[GGA-PBE] B2PN, 2D form, uniaxially strained by +0.8% along a shortest lattice vector (remark: doubtful: the differences between the cells may be largely numerical noise or rounding): electron effective mass = 0.56 mₑ